DFT results

At the PBEsol level, the (010) surface of La3NTeSe (P21/m) (4.2 Å film) shows a surface energy per unit area of 0.8 J/m2.
According to HSE06, CdTe₃Zn₂(010) (Imm2) (19.7 Å thick) has a surface energy per unit area of 0.3 J/m2.
According to HSE12s, RuSc₂Zn₂(101) (I4/mmm) (12.6 Å thick) (remark: doubtful: it includes the strain energy of another functional's geometry) has a surface energy per unit area of 1.8 J/m2.
At the HSE06 level, SbSc₄Te₃(100) (I4/mmm) (5.8 Å thick) (remark: doubtful: it includes the strain energy of another functional's geometry) shows a surface energy per unit area of 0.3 J/m2.